{"formula": "Ca₂Ag₄Al₅", "sg": "#69", "xc": "r2SCAN", "interband contribution to ε_2 at 0.5 eV": 84, "interband contribution to ε_2 at 0.75 eV": 58, "interband contribution to ε_2 at 1 eV": 35, "interband contribution to ε_2 at 1.25 eV": 31, "interband contribution to ε_2 at 1.5 eV": 27, "interband contribution to ε_2 at 2 eV": 20}
{"formula": "Ba₃In₂P₄", "sg": "#15", "xc": "r2SCAN+rVV10", "dE_g/dP [meV/GPa]": -14.2, "theoretical dE_g/d ln V [eV]": 0.64, "B [GPa]": 45.3}